* ScIrO4 (scandium iridium oxide) [#14]: r2SCAN meta-GGA energy of formation -2.06 eV per atom
* BaBi2Mo4O16 (barium bismuth molybdenum oxide) [#15]: r2SCAN+rVV10 volume 14.1 Å³ per atom